Simulation summary

zinc-blende GaP (space group F4̄3m), H–Zn defect pair (Hᵢ–Zn_Ga), in its lowest form at each charge | r²SCAN (remark: not checked against measurements) | lowest principal value of the elastic dipole (positive if it expands the crystal) (charge 0) 3.9 eV | middle principal value of the elastic dipole (positive if it expands the crystal) (charge 0) 3.9 eV | highest principal value of the elastic dipole (positive if it expands the crystal) (charge 0) 6.6 eV
diamond-cubic Ge (space group Fd3̄m), Ga–C defect pair (Ga_Ge–C_Ge), in its lowest form at each charge | r²SCAN | lowest principal value of the elastic dipole (positive if it expands the crystal) (charge -1, Fermi level at the valence band top) -12.2 eV | middle principal value of the elastic dipole (positive if it expands the crystal) (charge -1, Fermi level at the valence band top) -12.2 eV | highest principal value of the elastic dipole (positive if it expands the crystal) (charge -1, Fermi level at the valence band top) -11.9 eV
alpha-GaN, P–Mg defect pair (P_N–Mg_Ga), in its lowest form at each charge | HSE (remark: not checked against measurements) | lowest principal value of the elastic dipole (positive if it expands the crystal) (charge 0) 12.4 eV | middle principal value of the elastic dipole (positive if it expands the crystal) (charge 0) 24.1 eV | highest principal value of the elastic dipole (positive if it expands the crystal) (charge 0) 24.1 eV
cubic SeZn, As replacing Se, in its lowest form at each charge | HSE (remark: the spin is unsure; not checked against measurements) | lowest principal value of the elastic dipole (positive if it expands the crystal) (charge +1, Fermi level at the valence band top) 3.0 eV | middle principal value of the elastic dipole (positive if it expands the crystal) (charge +1, Fermi level at the valence band top) 8.8 eV | highest principal value of the elastic dipole (positive if it expands the crystal) (charge +1, Fermi level at the valence band top) 11.4 eV
rutile GeO₂ (space group P4₂/mnm), Pd in an interstitial position, in the lowest form on its migration path | HSE (remark: a rival form or path lies close; not checked against measurements) | lowest principal value of the elastic dipole (positive if it expands the crystal) (charge 0) 26.4 eV | middle principal value of the elastic dipole (positive if it expands the crystal) (charge 0) 28.3 eV | highest principal value of the elastic dipole (positive if it expands the crystal) (charge 0) 37.9 eV
alpha-Al₂O₃ (space group R3̄c), Cl–Cl defect pair (Cl_O–Cl_O), in its lowest form at each charge | r²SCAN (remark: not checked against measurements) | lowest principal value of the elastic dipole (positive if it expands the crystal) (charge +2, Fermi level at the valence band top) 28.3 eV | middle principal value of the elastic dipole (positive if it expands the crystal) (charge +2, Fermi level at the valence band top) 34.1 eV | highest principal value of the elastic dipole (positive if it expands the crystal) (charge +2, Fermi level at the valence band top) 57.9 eV
cubic O₃Y₂, vacancy–Hf defect pair (v_Y–Hf_Y), in its lowest form at each charge | r²SCAN (remark: not checked against measurements) | lowest principal value of the elastic dipole (positive if it expands the crystal) (charge -2, Fermi level at the valence band top) -3.6 eV | middle principal value of the elastic dipole (positive if it expands the crystal) (charge -2, Fermi level at the valence band top) 0.5 eV | highest principal value of the elastic dipole (positive if it expands the crystal) (charge -2, Fermi level at the valence band top) 8.8 eV
wurtzite OZn, Zn–N defect pair (Znᵢ–N_O), in its lowest form at each charge | DD-r2SCAN (remark: not checked against measurements) | lowest principal value of the elastic dipole (positive if it expands the crystal) (charge +1, Fermi level at the valence band top) 10.4 eV | middle principal value of the elastic dipole (positive if it expands the crystal) (charge +1, Fermi level at the valence band top) 13.3 eV | highest principal value of the elastic dipole (positive if it expands the crystal) (charge +1, Fermi level at the valence band top) 14.6 eV